Al3 Ir1 (space group P63/mmc), free-standing 0.77 nm thick (0001) film, 6 atomic planes, both surfaces ending in Al 1.32 Å above the adjacent Al/Ir plane as cut, [1-100] transport direction, at 300 K | RPBE on rescaled r²SCAN geometries (remark: not checked against measurements) | ballistic conductance per unit width at E − E_F = -0.2 eV 5.09 G₀/nm | ballistic conductance per unit width at E − E_F = -0.1 eV 5.80 G₀/nm | ballistic conductance per unit width at E − E_F = +0.1 eV 5.14 G₀/nm | ballistic conductance per unit width at E − E_F = +0.2 eV 4.72 G₀/nm
GaN(0001) slab with a mixed top termination of 75% Ga–OH and 25% Ga–H2O, In atom (in C2H6In; bonded to 2 C, and to 2 O of the surface) of the adsorbed product of the step O-H* + InMe3 → O-InMe2* + CH4, coverage = 0.95/nm2 | PBEsol ΔSCF on r²SCAN+rVV10 geometries (remark: its lab check passed, but had no case like this; the slab has an unscreened polarization field; the surface is metastable, as it has a lower form; the slab's own field lowers the top's lines by roughly 0.2 eV against the substrate's; its calibration, in a metal, may not carry over; the product may have lower forms) | binding energy E_b of the indium 3d5/2 level with respect to the vacuum level of the surface without adsorbates (calibrated to one measured line) 449.50 eV
3-atom Ti cluster on the Ag(111) surface, most stable of the structures adsorbed flat | r²SCAN+rVV10 | min. d(Ti–Ti), intracluster 2.46 angstrom | shortest bond length to surface Ag 2.74 angstrom | overall charge state of the cluster from Bader charge analysis 1.71 e | Hirshfeld net spin population N↑ − N↓ of the cluster 4.8 Bohr magnetons | E_adh (vs. isolated cluster at its as-adsorbed geometry, positive if bound) 6.32 eV
SiO2-covered Si(110), Si dangling bond (backed by two O and one Si) with added OH (charge 0; 1.6 Å into the amorphous SiO2 from the interface; nearest its centre are O at 0.5 Å, H at 1.0 Å and Si at 1.3 Å) in a stack | PBEsol on HSE06 geometries (remark: atoms' shifts narrowly missed their lab check; one small model of the interface) | initial-state contribution to the defect-induced O 1s binding-energy shift ΔE_B of an individual atom 4.0 Å from the defect center (algebraically lower of 2 distinct shifts at that distance) -0.04 eV | defect-induced O 1s BE shift without final-state effects (one atom 4.0 Å from the defect center, higher signed value of the 2 site types there) 0.05 eV | defect-induced initial-state Si 2p binding-energy shift averaged over 3 atoms 4.0 Å from the defect center 0.01 eV | initial-state contribution to the defect-induced O 1s binding-energy shift of an atom 4.1 Å from the defect's center 0.01 eV | initial-state contribution to the defect-induced Si 2p binding-energy shift of an atom 4.1 Å from the defect's center 0.11 eV
interstitial C at the Σ3 (111)[1-10] symmetric tilt grain boundary in fluorite NiSi2, one solute atom per 0.88 nm² | PBEsol (remark: not checked against measurements) | change in Griffith work of interfacial separation per solute atom (Rice-Wang, negative if embrittling), solute at the energetically preferred site on either fracture surface 0.35 eV
clean β-Si3N4(0001) surface, C atom (bonded to 3 H and N; C-N 1.50 Å) of intact adsorbed Ta(NMe2)5, coverage = 0.67/nm2 | r²SCAN ΔSCF on r²SCAN+rVV10 geometries (remark: not checked against measurements; the surface is metastable, as it has a lower form; at best metastable, as a reacted form is lower) | C 1s BE shift, ref. C bonded to 3 H and N in gaseous Ta(NMe2)5 -0.28 eV | initial-state part of the C 1s shift (relative to C bonded to 3 H and N in gaseous Ta(NMe2)5) 0.89 eV | final-state (screening) part of the C 1s shift (relative to C bonded to 3 H and N in gaseous Ta(NMe2)5) -1.17 eV
m-HfO2, nearest-neighbor V_{O}–Sr_{Hf} pair, charge +1, spin 1/2, on the O site with 3 Hf at a mean 2.08 Å, about C1 symmetry, nucleus: Sr with 7 O at 2.29 to 3.08 Å, part of the defect, 2.34 Å from the atom with the most spin | PBEsol on HSE06 geometries (remark: this charge is never the stable one; the isotropic part lacks core polarization) | ⁸⁷Sr Fermi contact constant a -5.82 MHz | b(⁸⁷Sr) (hyperfine convention A∥ = a + 2b) -4.11 MHz
gas-to-solid reaction forming one Rh(s) from RhF6(g) and 3/2 N2H4(g), with 3/2 N2(g) and 6 HF(g) as by-products | CCSD(T) with measured sublimation enthalpies | ΔH(298 K) of reaction -12.21 eV
Al1 Ru1 (space group Pm-3m), In_{Ru} defect, element-rich limits at μ_i = μ_i(pure element) or where a vacancy formation energy reaches zero, other compounds neglected | PBEsol on r²SCAN geometries (remark: not checked against measurements) | dissolution energy of In from bulk In (Ru-rich) 1.07 eV | dissolution energy of In from bulk In (Al-rich) -0.18 eV
reaction SiH2I2* → SiH2I* + I* on Si-terminated IrSi(011) (axes b < a < c) precovered with 2.5 CH2CHCH2 per nm², 1.57 nm² surface supercell | harmonic transition-state theory on r²SCAN+rVV10//rev-vdW-DF2 (remark: the same calculation in rev-vdW-DF2 missed its lab check on clean surfaces' barriers; it may split as it lands; the saddle is mainly another motion than the bond's breaking) | log10 of the forward rate coefficient in s⁻¹ at 200 °C 4.0 | log10 of the forward rate coefficient in s⁻¹ at 300 °C 5.5 | log10 of the forward rate coefficient in s⁻¹ at 400 °C 6.5
elementary step RhCl(CO)2* → Cl* + Rh(CO)2* on an Si-terminated MnP-type RhSi(011) slab (lattice setting b < a < c) carrying 12.6 preadsorbed Si per nm², 1.58 nm² surface supercell | rev-vdW-DF2 (remark: this method missed its lab check on clean surfaces' barriers; the surface itself rearranges; an adsorbed state may be short-lived; it may split as it lands; the saddle has no imaginary mode on a rigid slab; the search may have missed a lower arrangement of the layer; the saddle is mainly another motion than the bond's breaking) | reaction barrier measured from the adsorbed reactant 0.17 eV
scission of CH3CH* into CH3* and CH* on Al-terminated ZrAl3 (110) in the D0₂₃ (ZrAl3-type) structure | harmonic transition-state theory on RPBE//rev-vdW-DF2 | log10 of the forward rate coefficient in s⁻¹ at 200 °C -6.7 | log10 of the forward rate coefficient in s⁻¹ at 300 °C -3.2 | log10 of the forward rate coefficient in s⁻¹ at 400 °C -0.7 | log₁₀(k_−1/s⁻¹), reverse step, per site with θ = 1 for each reacting adsorbate, T = 300 °C -2.7